First-principles data

We ran DFT (PBEsol) on a 2D sheet of germanium selenide (strained +3% along both in-plane axes) and found that its mean nearest-neighbor separation is 2.498 Å, its height difference Δz between the highest and lowest atoms is 2.582 Å, its minimum first-shell distance around Se is 2.498 Å and its maximum first-shell bond length around selenium is 2.684 Å.
We ran DFT (PBEsol) on monoclinic ZrGe3Si2N8 (C2) ((001)-plane biaxial strain: +3%) and found that its maximum first-shell bond length around zirconium is 2.059 Å and its strain perpendicular to the (001) plane is -1.754 %.
When rhombohedral PbRe2O6 (R-3m) (uniaxially strained by +2.4% along [0001], zero transverse strain) is calculated with DFT (r2SCAN) (remark: doubtful), the electronic DOS in a window of about ±0.4 eV centered on the Fermi energy is 0.387 states/eV per atom.
We ran revPBE+D3(BJ) on tetragonal InGaN2 (P-4m2) and found that its atomic volume is 13.5 Å³/atom.
We ran mBJ on GeSiO4 (P21) (+0.8% uniaxial strain along [001]) and found that its calculated E_g is 6.87 eV.
When orthorhombic Ag2CuSb (Pmm2) is calculated with DFT (PBE), the atomic volume is 18.5 Å³/atom.
When monoclinic CaCoSi2O6 (C2/c) is calculated with PBEsol+U, the magnetic moment is 0.30 μB per atom.
We ran DFT (PBEsol) on hexagonal diamond silicon and found that its mass per unit volume is 2.325 g cm⁻³, its mean nearest-neighbor separation is 2.349 Å, its cell parameter a is 3.826 Å, its c is 6.327 Å and its average of the 4 shortest interatomic distances from the Si site is 2.353 Å. Experiment gives Si (P63/mmc) a = 3.8, c = 6.28 Å (δ, hP4, metastable, decompressed from β-Si). Experiment gives Si (diamond, Fd-3m) a density of 2.32 g/cm³ (295 K).